Y2FePt3Si4 (P-4m2, no. 115) by SevenNet-l3i5 (machine-learned potential) (remark: without LO-TO splitting) → highest-frequency Γ mode without LO–TO splitting 392 cm-1